Within r2SCAN+rVV10, a loss peak (mostly the O-H stretch of weakly hydrogen-bonded OH bonded to Si) in the infrared difference spectrum (after less before, reacting groups only, field normal to the surface, 20 cm-1 line width) of the step O-HfCl3* + N2H4 → O-HfCl2(NHNH2)* + HCl (earlier: HfCl4 binds at O-H and loses Cl as HCl) on hydroxylated α-cristobalite SiO2(101) (single silanols, 4.9 OH/nm²) (cell area 1.6 nm²) (remark: not checked against measurements; the product may have lower forms) is found to have an infrared (IR) absorption intensity lost per simulation cell, as for one line of the same height of 81 km/mol.